Crystal  System  Theory  Bader atomic charge of the W atom taking part in the reaction, at the transition state [e]  Bader atomic charge of the C atom taking part in the reaction, at the transition state [e]  Bader atomic charge of the H atom taking part in the reaction, at the transition state [e]
clean W(110)  reaction Hf(NMe2)4 → C8H23HfN4* + H* (by C-H scission; Hf(NMe2)4 = tetrakis(dimethylamido)hafnium) at a full inhibitor layer of benzaldehyde (bound by benzaldehyde → C7H5O* + ½ H2; 2.0 per nm²), 1.48 nm² surface unit cell  r2SCAN+rVV10  0.41  0.56  -0.21